Computed values

- orthorhombic germanium(II) selenide, molybdenum-for-germanium substitution: HSE06 hybrid DFT (remark: this charge state isn't settled) d_min(Mo–Ge), q = -2 2.45 Å, molybdenum displacement from the lattice site in the -2 charge state 0.92 Å